DFT results

nickel orthotellurate [R3, rhombohedral] was studied in r²SCAN+U, where its total magnetic moment per atom equals 0.00 μB per atom.

Electrons in BaCaGa4O8 [Imm2] was studied in HSE06 + SOC, where its Seebeck coefficient α for a doping density of 1e+18/cm³ at 900 K equals -510 μV/K, its Seebeck coefficient α for a doping density of 1e+19/cm³ at 900 K equals -314 μV/K and its Seebeck coefficient α for a doping density of 1e+20/cm³ at 900 K equals -137 μV/K.

Within r2SCAN, CsNa2Cl3·2H2O [C2/c, monoclinic] is found to have a percent change in lattice parameter a per 1% change in volume of 0.24, a Δb/b (%) per 1% ΔV/V of 0.32 and a percent c-axis strain at 1% volumetric strain of 0.48.

O6 Pd1 Sr1 Te1 [P312, trigonal] (at 600 K) was studied in r2SCAN, where its phonon thermal conductivity along the a axis equals 6.0 W/(m K), its LTC along the b-axis equals 6.0 W/(m K) and its c-axis phonon thermal conductivity k_ph equals 2.4 W/(m K).

Within r²SCAN and r²SCAN+rVV10, As1 In1 Se1 Sn1 [P3m1, trigonal] is found to have a static dielectric constant ε_0 of 13.2.

triclinic La2W2O9 was studied in r2SCAN (remark: without LO-TO splitting), where its ω_max(Γ) equals 915 cm^-1.

Ga1 Ge1 S1 [R-3m, rhombohedral] was studied in HSE06 + SOC, where its intrinsic a-axis thermopower at 600 K equals -12 μV/K, its intrinsic a-axis thermopower at 900 K equals -22 μV/K, its Seebeck coefficient along c at zero doping and T = 600 K equals -675 μV/K and its Seebeck coefficient along c at zero doping and T = 900 K equals -490 μV/K.

Within r²SCAN + SOC, O1 Se3 Te1 [P1, triclinic] (remark: The undoped crystal's own electrons and holes change the coefficient by 10 μV/K or more up to 10¹⁸ per cm³ at 900 K, and the second set's often at heavier doping and lower temperature too. Those values hang on the gap, and on giving electrons and holes the same relaxation time. r2SCAN usually makes a gap too narrow. HSE06 gives these bands a gap of 1.97 eV) is found to have an intrinsic σ/τ at 900 K of 0.0012 ×10¹⁸ per Ω m s.

Within r2SCAN, gordonite (MgAl2(PO4)2(OH)2·8H2O) is found to have a static dielectric constant ε_0 of 5.5.

Within r2SCAN, Ca3 Ga2 N4 [C2/c, monoclinic] (at 300 K) is found to have an a-axis lattice thermal conductivity of a single 100 nm grain of 3.2 W/(m K), an intragranular κ_lat along the b axis (grain size 100 nm) of 3.1 W/(m K) and a lattice thermal conductivity κ_L of an individual 100 nm crystallite along the c axis of 3.8 W/(m K).

Nb1 O12 Y6 [R-3, rhombohedral] was studied in r²SCAN and PBEsol, where its static dielectric constant ε_0 equals 22.8.

Within r²SCAN + SOC, hexagonal tungsten carbide (remark: The undoped crystal's own electrons and holes change the coefficient by 10 μV/K or more up to 10²¹ per cm³ at 300 K, up to 10²¹ at 600 K and up to 10²¹ at 900 K, and the second set's often at heavier doping and lower temperature too. Those values hang on the overlap, and on giving electrons and holes the same relaxation time. r2SCAN can close a real gap. HSE06 gives these bands no gap) is found to have an intrinsic a-axis thermopower at 300 K of 15 μV/K, an intrinsic a-axis thermopower at 600 K of 27 μV/K, an intrinsic a-axis thermopower at 900 K of 35 μV/K, a Seebeck coefficient along c at zero doping and T = 300 K of 7 μV/K, a Seebeck coefficient along c at zero doping and T = 600 K of 13 μV/K and a Seebeck coefficient along c at zero doping and T = 900 K of 19 μV/K.